HSE predicts that carbon incorporated on the oxygen sublattice (C_O) in α-alumina (space group R-3c) (net spin 0 μB at charge +6 and 1 μB at charge +5, in a metastable form at charge +5) (remark: it has rearranged away from the named sites; one charge is never the lowest (negative U); the same atoms are lower as another defect; an unsure charge correction; such values missed their lab check) has an emission width at 0 K (electron capture at charge +6) of 0.72 eV.

r2SCAN+rVV10 on rev-vdW-DF2 geometries predicts that an ordered monolayer of the silanetriol C12H28O3Si (O-H* + R-Si(OH)3 → O-Si(OH)2R* + H2O, R = dodecyl) on Si(111), with one OH on each top Si atom (3.13 molecules per nm², 2 per cell) (remark: not checked against measurements; the silanes aren't cross-linked) has a reaction energy per molecule (from the uncoated surface and the gas, negative if favourable) of -1.87 eV.

r2SCAN+rVV10 predicts that cadmium-doped wurtzite ZnS (50% of cation sites) (stress-free, one quasi-random Zn24Cd24S48 cell, uniform polarization reversal through the layered hexagonal structure) (remark: this method missed its lab check; real films switch at far lower fields) has an intrinsic coercive field from the path's steepest slope (forward) of 31.2 MV/cm and an intrinsic coercive field from the path's steepest slope (backward) of 31.3 MV/cm.

harmonic transition-state theory on r2SCAN+rVV10//rev-vdW-DF2 gives the reaction Al(N(CH3)2)2(Cp)* → Al(N(CH3)2)(Cp)* + N(CH3)2* on Al/Cu-terminated η2-CuAl(001) (axes b < c < a) (remark: the same calculation in rev-vdW-DF2 missed its lab check on barriers) a log10 of the backward rate constant in s⁻¹ (300 °C, per site at unit coverages) of 9.9 and a log10 of the reaction probability per collision from the gas (300 °C) of 0.0.

binary-encounter-Bethe (BEB) theory on G0W0 levels//ωB97X-D3(BJ) predicts that gaseous CrO2F (name: fluorodioxochromium) (remark: not checked against measurements) has a total electron-impact ionization cross section at 100 eV of 7.33 Å², a total electron-impact ionization cross section at 200 eV of 6.66 Å², a total electron-impact ionization cross section at 500 eV of 4.39 Å² and a total electron-impact ionization cross section at 1000 eV of 2.79 Å².

transition-state theory on RPBE//r2SCAN+rVV10 gives the reaction WCl4* → WCl3* + Cl* (further dissociation; following WCl5 → WCl4* + Cl*; the grafted W is bonded to four Co of the surface) on bare Co(0001) (0.84 nm² cell) (remark: not checked against measurements) a log10 of the rate constant of crossing the barrier in s⁻¹ (100 °C) of 10.1, a log10 of the rate constant of crossing the barrier in s⁻¹ (200 °C) of 10.7, a log10 of the rate constant of crossing the barrier in s⁻¹ (300 °C) of 11.1 and a log10 of the rate constant of crossing the barrier in s⁻¹ (400 °C) of 11.3.

r²SCAN predicts that In on Ga's site next to interstitial N in wurtzite GaN (space group P63mc) (net spin 1 μB at charge +2 and 2 μB at charge +1) (remark: the pair isn't bound at some charges; one charge would lose its carrier to a band) has a mass-weighted displacement ΔQ between the charge states (+2/+1) of 1.99 amu^½ Å and a largest displacement of an atom between the charge states (+2/+1) of 0.14 Å.

DD-PBE0 on HSE06 geometries predicts that chlorine incorporated on the oxygen sublattice complexed with strontium incorporated on the zirconium sublattice (Cl_O–Sr_Zr) in monoclinic zirconia (charge -2, spin 1/2, on the O site with 3 Zr at a mean 2.09 Å, about C1 symmetry, nucleus: O with 4 Zr at 2.14 to 2.30 Å, 3.75 Å from the atom with the most spin) has an isotropic ¹⁷O hyperfine coupling a of -0.73 MHz, an axial ¹⁷O hyperfine coupling b (A∥ = a + 2b) of -2.26 MHz, a quadrupole coupling eQVzz/h of ¹⁷O of -0.45 MHz and a net spin on the atom (in its Voronoi cell) of 0.022 electrons.

DD-r2SCAN + one-dimensional multiphonon theory with HSE06 coupling gives interstitial ruthenium (Ru_i) in 4H-silicon carbide (net spin 1 μB at charge -1 and 0 μB at charge -2) (remark: the carrier changes its orbital on the way; such values missed their lab check badly, and real capture can be far faster) a direct multiphonon capture cross-section at 300 K (electron capture at charge -1) of 2.6e-17 cm².

PBE0-D3(BJ)/SMD//B3LYP-D4 with no outer waters gives the aqueous conversion of [Mn(SO4)(OH)(H2O)4]⁻ (distorted octahedral, sextet, ligand bound by 1 sulfuryl O) to [Mn(SO4)(OH)(H2O)3]⁻ (trigonal bipyramidal, sextet, ligand bound by 1 sulfuryl O) (balanced by liquid water; ligand, in any protonation state: sulfate) (remark: not checked against measurements) a standard Gibbs energy change at 25 °C of -9.0 kJ/mol.

one-shot HSE06 on r2SCAN+rVV10 orbitals and geometries gives a polar o-phase (Pca21) HfO2 (011) film with 8 layers of metal ions and vacuum on both sides (polar axis c, with 1 × (3 O replaced by 2 N) on each face per 37 Å² cell) (remark: this method missed its lab check; the k-mesh can miss a band edge) an ionisation energy (from the bulk band edge, polarization's positive face) of 7.25 eV.

r2SCAN molecular dynamics gives one impact of a neutral 5 eV H atom on pristine (100)-oriented Si0.5Ge0.5 surface with p(2×2)-ordered asymmetric dimers (incident along the normal, aimed at a point 0.1 Å from the highest Si atom, on a line that passes 0.10 Å from Si 0.9 Å below the top and 1.97 Å from Ge 3.1 Å below the top, slab at 0 K) (remark: one trajectory, not a mean) a kinetic energy of the atoms that stay (at the run's end, after 75 fs) of 0.13 eV, a gain in potential energy (at the run's end, after 75 fs) of 0.32 eV and an energy carried off by the damping that stands for the surrounding solid (at the run's end, after 75 fs) of 0.00 eV.

GGA-PBEsol gives a periodically ordered alloy containing 1 La_Mo per 16 Mo lattice sites in molybdenum (space group Im-3m) (neutral Mo15La cell of symmetry Pm-3m, in tension along [100], other stresses relaxed) a true tensile stress (at 11.2% tensile strain) of 23.1 GPa and a true tensile stress (at 12.5% tensile strain) of 22.2 GPa.

r²SCAN predicts that an O atom (bonded to 3 In and 1 Ga; 3.20 Å from the defect) at an O vacancy holding two H (charge +2; as one H on metal and a hydroxyl; the missing O was bonded to 2 In and 1 Ga; nearest metals Ga at 1.8 Å, In at 2.3 Å, In at 2.9 Å, In at 3.7 Å and Ga at 3.7 Å) in indium gallium oxide (amorphous, 1 In per 1 Ga) (remark: not checked against measurements; a learned potential made the glass; without the cell's charged background, about 0.2 eV higher per unit of positive charge; with the core hole its sign may differ) has an initial-state O 1s binding-energy shift (relative to its element's mean in the defect-free film) of 0.85 eV and an initial-state O 1s binding-energy shift (relative to the same atom without the defect) of 0.23 eV.

PBEsol on r2SCAN geometries gives substitutional sodium on an nickel site in a-Ni60Nb40 (mean over sites) (remark: not checked against measurements; a learned potential made the glass; only 2 sites gave a value) a substitution energy (against bulk Na and bulk Ni) of 3.40 eV.

HSE06 on r2SCAN geometries gives an O atom (bonded to 4 Zn; 3.21 Å from the defect) at an O vacancy holding two H (charge +2; as one H on metal and a hydroxyl; the missing O was bonded to 1 Ga and 3 Zn; nearest metals Ga at 1.8 Å, Zn at 1.9 Å, Zn at 2.5 Å, Ga at 3.2 Å and Zn at 3.2 Å) in gallium zinc oxide (amorphous, 1 Ga per 5 Zn) (remark: such values missed their lab check; a learned potential made the glass) a quadrupole coupling C_Q of ¹⁷O of -0.99 MHz.